RbNa2TaO4 [I-42m]; r2SCAN shifted to the HSE06 gap; refractive index in the long-wavelength limit: 1.67; electronic contribution to the dielectric constant: 2.81; real refractive index (589 nm): 1.70; birefringence Δn at long wavelengths: 0.008; birefringence Δn at 589 nm: 0.008; Vd: 46
Co3Ni4Pd [C2/m]; r²SCAN; C44: 151 GPa; C55: 92.5 GPa; C66: 118 GPa; C15: -37.3 GPa; C25: -24.7 GPa; C35: 41.1 GPa